VNbO$_4$ in Cmmm
functional: PET-OMat-S (machine-learned potential)
relative total energy (P$\bar{4}$21m phase taken as zero): 26.41 meV/atom